Simulation summary

- GeSi2 in I-4m2, neutral Si vacancy (next to 4 Ge), 30-atom cell, Si-rich: MACE-MPA-0 (machine-learned potential) ΔE<sub>f</sub> 1.94 eV
- AsNb<sub>2</sub>P in Cc, no. 9, neutral interstitial P, 32-atom cell, chemical potentials of the pure elements: PET-MAD-S 1.6 (machine-learned potential) ΔE<sub>f</sub> 2.68 eV
- 2H-copper(I) aluminate in P6<sub>3</sub>/mmc, no. 194, neutral antisite Cu on the Al sublattice, 32-atom cell, chemical potentials of the pure elements: MACE-MPA-0 (machine-learned potential) ΔE<sub>f</sub> 6.42 eV
- AlInN<sub>3</sub>Sc in P3m1, no. 156, neutral N monovacancy (next to 3 Al and 3 Sc), 24-atom cell, chemical potentials of the pure elements: MACE-MPA-0 (machine-learned potential) ΔE<sub>f</sub> 3.71 eV
- TaWSe4 in P-6m2, neutral Ta vacancy, 24-atom cell, from the pure elements: MACE-MPA-0 (machine-learned potential) (remark: doubtful: it includes the strain energy of another functional's geometry) ΔE<sub>f</sub> 3.69 eV
- AlAs<sub>8</sub>Ga<sub>7</sub> in Pm, no. 6, neutral As monovacancy (site 6 of 6), 32-atom cell, chemical potentials of the pure elements: SevenNet-l3i5+D3(BJ) (machine-learned potential) ΔE<sub>f</sub> 2.72 eV
- GeN<sub>8</sub>Si<sub>5</sub> in Pm, no. 6, neutral N monovacancy (site 7 of 8), 28-atom cell, chemical potentials of the pure elements: LDA (remark: doubtful: it includes the strain energy of another functional's geometry) ΔE<sub>f</sub> 4.20 eV
- cubic rhenium(VI) oxide in Pm-3m, no. 221, neutral O monovacancy, supercell size: 32 atoms, chemical potential limit: Re-rich: PBEsol ΔE<sub>f</sub> 2.15 eV
- tantalum diphosphide (TaP<sub>2</sub>) in I4/mmm, no. 139, neutral P monovacancy, supercell size: 27 atoms, chemical potential limit: P-rich: MACE-MPA-0 (machine-learned potential) ΔE<sub>f</sub> -0.33 eV
- Cl<sub>2</sub>CuH<sub>4</sub>O<sub>4</sub>Pb<sub>2</sub> in P4mm, no. 99, neutral Cl monovacancy (4-fold site), 26-atom cell, chemical potentials of the pure elements: SevenNet-0 (machine-learned potential) ΔE<sub>f</sub> 2.21 eV
- hafnium zirconate (HfZrO<sub>4</sub>) in I4<sub>1</sub>/a, no. 88, neutral Hf monovacancy, 24-atom cell, chemical potentials of the pure elements: PET-OMat-S (machine-learned potential) ΔE<sub>f</sub> 16.27 eV
- SiGe in Pmna, neutral Ge interstitial, under -3% of biaxial strain in the (001) plane, 32-atom cell, Ge-rich: PBEsol ΔE<sub>f</sub> 3.18 eV